Computed values

| Crystal | Space group | Method | Enthalpy of formation [eV/atom] |
|---|---|---|---|
| HfSnS2Te2 | P-3m1, No. 164 | r2SCAN+D3(BJ) | -0.75 |
| LuHfZr2N4 | P2/m, No. 10 | SevenNet-l3i5 (machine-learned potential) | -1.79 |